Rh3Sn7 [Im-3m, cubic] by SOGGA => average DOS within approximately ±0.4 eV of the Fermi level 0.401 states/eV per atom
AuCu [P-3m1, trigonal] by optB88-vdW (remark: doubtful) => average DOS within approximately ±0.4 eV of the Fermi level 0.317 states/eV per atom
CoF6In [R-3, rhombohedral] by LDA+U (remark: doubtful: the cells may differ in a second way, such as a distortion that only some of them made, so their differences needn't come from the stated change) => average DOS within approximately ±0.4 eV of the Fermi level 0.343 states/eV per atom
BiN2Sc4Sn [P-6m2, hexagonal], P_{N}, 1 out of 8 by DFT-LDA => average DOS within approximately ±0.4 eV of the Fermi level 0.451 states/eV per atom
enargite (AsCu3S4), Ga_{Cu} (site 1 of 2), 1 out of 12 by DFT (PBEsol) => average DOS within approximately ±0.4 eV of the Fermi level 0.377 states/eV per atom
rock-salt zirconium nitride [Fm-3m, cubic] by MS-B86bl => average DOS within approximately ±0.4 eV of the Fermi level 0.324 states/eV per atom
CoGePd [P-62m, hexagonal] by r2SCAN meta-GGA (remark: not the ground state; doubtful: the cell's symmetry or starting geometry may have kept it from a lower structure) => average DOS within approximately ±0.4 eV of the Fermi level 0.498 states/eV per atom, spin polarization P close to the Fermi level -52.82 %, largest atomic spin magnetic moment 1.544 Bohr magnetons
C5Nb2Si2Zr [P3m1, trigonal], Ge_{C} (next to 3 Nb and 1 Si), 1 out of 20 by DFT (PBEsol) => average DOS within approximately ±0.4 eV of the Fermi level 0.298 states/eV per atom